compound	system	method	result
rocksalt-structured AlN with 8.33% of its cation sites taken by Be and 8.33% by Si	zero external stress, random alloy modelled by one Al40Be4Si4N48 SQS	r2SCAN+rVV10	volume per cation 16.08 Å3
polar o-HfO2 with 12.5% of the cations replaced by Ce	Hf28Ce4O64 SQS (one configuration), (111) film strained biaxially by -2%, collective polarization reversal, anions crossing the cation planes, Pbcm-mediated	r2SCAN+rVV10	average volume per cation in the transition-state structure 32.84 Å3; computed band gap (at the transition state) 2.33 eV